Calculated properties

We ran r2SCAN+U on SnFeAc2O6 in #14 and found that its nearest neighbours (Sn–O) is 2.06 Å, its nearest neighbours (Fe–O) is 2.07 Å and its nearest neighbours (Ac–O) is 2.53 Å. We ran r2SCAN meta-GGA on LaNi2Ga in Pmmn and found that its nearest neighbours (Ni–Ga) is 2.44 Å and its nearest neighbours (La–Ni) is 2.82 Å.